| Formula | Space group | System | Theory | Remark | Mean electron mass [electron masses] |
|---|---|---|---|---|---|
| C8H8N18O8 | P-1 | -1% biaxial strain in the (001) plane | HSE06+D3 | - | 8.73 |
| orthorhombic PbO | - | - | rev-vdW-DF2 | - | 0.33 |
| Ca2Ta2O7 | Fd-3m | +1% uniaxial strain along [110], other dimensions held | MVS | - | 0.73 |
| InSiO$_3$ | P$\bar{3}$1m | on the lattice of InGeO3 | PBEsol | - | 0.24 |
| KIn$_3$I$_4$ | Cmmm | - | r2SCAN-L | doubtful | 0.33 |
| LiHTe | Pmc2$_1$ | - | rev-vdW-DF2 | doubtful | 0.46 |
| C4Se6 | P21/c | at 4 GPa | r2SCAN+D3(BJ) | doubtful | 1.20 |
| ordered In$_{0.875}$Ga$_{0.125}$Se$_{0.5}$S$_{0.5}$ | P3m1 | -3% biaxial strain in the (0001) plane | r2SCAN+D3(BJ) | - | 0.20 |
| C7H5BrO2 | P21 | - | r2SCAN+D3(BJ) | - | 3.99 |
| NaBaPbNbO$_6$ | F$\bar{4}$3m | - | r2SCAN | - | 0.29 |
| Fr2KI3 | P-3m1 | P3m1 order with 33% unlike pairs | r2SCAN | - | 0.34 |
| PbCdSe$_2$ | P6$_3$mc | -4.5% uniaxial strain along [11-20], other dimensions held | r2SCAN | - | 0.28 |
| Sr$_3$Ti$_2$O$_7$ | Imm2 | on the lattice of Ca3Ti2O7 | r2SCAN | - | 0.61 |
| Pb$_4$Hf$_3$O$_{10}$ | I4/mmm | - | MGGAC | - | 0.41 |
| WTeO$_6$ | P6/mmm | - | r2SCAN | - | 0.26 |
| Li$_2$CdSTe | P3m1 | +3% biaxial strain in the (0001) plane | LDA | - | 0.14 |
| BaGa2P2O7 | R32 | - | r2SCAN | doubtful: the cell's symmetry or starting geometry may have kept it from a lower structure | 2.14 |
| LaLuAl$_2$O$_6$ | P4/mmm | at 12 GPa | vdW-DF2 | - | 0.62 |
| V4Co5Sb5 | I-4 | +2% biaxial strain in the (100) plane | WC | doubtful | 1.05 |
| Au3NbS3Se | R3m | - | r2SCAN | - | 0.24 |
| In$_4$GeO$_4$ | Cmc2$_1$ | - | r2SCAN | - | 0.14 |
| CS$_2$ | Cmce | at 3 GPa | r2SCAN+D3(BJ) | - | 0.97 |
| ordered Al$_{0.5}$In$_{0.5}$Te$_{0.5}$S$_{2.5}$ | P1 | - | r2SCAN | - | 0.83 |
| WGeO$_4$ | Pnna | +2% biaxial strain in the (001) plane, other dimensions held | PBEsol | - | 1.46 |
| Pb$_3$ZnSSe$_3$ | Cm | - | PBEsol | - | 0.26 |
| Sn2SeTe | Pmn21 | +2.4% uniaxial strain along [100], other dimensions held | rev-vdW-DF2 | - | 0.21 |
| CaZrTi$_2$O$_7$ | C2 | - | optB86b-vdW | doubtful | 2.74 |
| Si$_2$HCl$_5$ | P2$_1$/c | - | TASK | doubtful | 3.20 |
| ordered W$_{0.5}$Mo$_{0.5}$S$_{0.5}$Se$_{1.5}$ | C2/m | - | rev-vdW-DF2 | doubtful | 0.55 |
| CaBiSe2Br | C2/m | +1.5% biaxial strain in the (001) plane | r2SCAN | - | 0.32 |
| SnPbCd2Br4I4 | P-1 | +1.5% biaxial strain in the (100) plane | LDA | - | 0.33 |
| Cs$_3$ScF$_6$ | Fm$\bar{3}$m | on the lattice of Cs3TbF6 | PBEsol | - | 0.48 |